formula  space group  case  theory  result
Sr₃Hf₂ZrO₉  P4/mmm, no. 123  under biaxial strain of +3% in the (001) plane  r2SCAN meta-GGA  electron band mass 0.56 m0
Cd₃Zn₂S₅  R3m, no. 160  -  GGA-PBE  lattice constant a 4.045 Å; c lattice constant 50.09 Å; theoretical density 4.410 g cm⁻³; average distance from each atom to its closest neighbor 2.451 Å; shortest Zn–X distance (X in the first shell) 2.347 Å; d_max from Zn to its first coordination shell 2.439 Å